Computed values

1. hexagonal 2H-WSe2 (P63/mmc) with Se sites 1% occupied by F (3.2×10²⁰ dopants/cm³), layered bulk, q = 0 dopants in a periodic supercell, cell fixed at the host r2SCAN+rVV10 lattice, dopant site m, spin-orbit coupling not included: r²SCAN on r²SCAN+rVV10 geometries (remark: not checked against measurements; another form is close in energy, and other methods may prefer it) theoretical center of gravity of the majority-spin in-gap impurity band relative to the valence-band maximum 0.38 eV, theoretical bottom of the majority-spin impurity band in the band gap, measured from the valence band maximum 0.37 eV, theoretical height of the majority-spin in-gap dopant band top above the VB edge 0.38 eV, majority-spin in-gap impurity band (IB) filling factor 100 %, projection of the spin-up (majority) in-gap impurity band onto the F atom 6 %, projection of the spin-up (majority) in-gap impurity band onto the atoms adjacent to F 62 %
2. ZnTe:In (F-43m, N_In = 5.6×10²⁰ cm⁻³, 3.12% of Zn sites), periodically arranged neutral impurities, cell dimensions from r2SCAN+rVV10 for the undoped crystal, no spin-orbit interaction: LAK on r²SCAN geometries (remark: not checked against measurements) theoretical center of gravity of the majority-spin in-gap impurity band relative to the valence-band maximum 1.79 eV, theoretical bottom of the majority-spin impurity band in the band gap, measured from the valence band maximum 1.49 eV, theoretical height of the majority-spin in-gap dopant band top above the VB edge 1.87 eV, majority-spin in-gap impurity band (IB) filling factor 100 %, projection of the spin-up (majority) in-gap impurity band onto the In atom 32 %, projection of the spin-up (majority) in-gap impurity band onto the atoms adjacent to In 50 %